| formula | symmetry | theory | result |
|---|---|---|---|
| K2FeSe2O6 | R-3m | PBEsol | C44 11.58 GPa; highest spin magnetic moment among all atomic sites 3.484 μB; Poisson's ratio from the Hill-averaged bulk and shear moduli 0.320; isotropic aggregate V_P 4.729 km/s; aggregate shear-wave velocity V_S 2.435 km/s; Debye temperature Θ_D from the average sound velocity 330.2 K |
| Nb3C2 | P4/mbm | PET-MAD-S 1.6 (machine-learned potential) | C44 80.82 GPa; Poisson's ratio from the Hill-averaged bulk and shear moduli 0.329; isotropic aggregate V_P 6.478 km/s; aggregate shear-wave velocity V_S 3.274 km/s; Debye temperature Θ_D from the average sound velocity 475.1 K |
| TaNb2MoCo8 | P3m1 | MACE-MPA-0 (machine-learned potential) | C44 66.67 GPa; Poisson's ratio from the Hill-averaged bulk and shear moduli 0.343; isotropic aggregate V_P 5.576 km/s; aggregate shear-wave velocity V_S 2.724 km/s; Debye temperature Θ_D from the average sound velocity 390.9 K |
| CuTi4Al5 | P4/mmm | PET-MAD-S 1.6 (machine-learned potential) | C44 110.2 GPa; Poisson's ratio from the Hill-averaged bulk and shear moduli 0.250; isotropic aggregate V_P 7.020 km/s; aggregate shear-wave velocity V_S 4.053 km/s; Debye temperature Θ_D from the average sound velocity 538.5 K |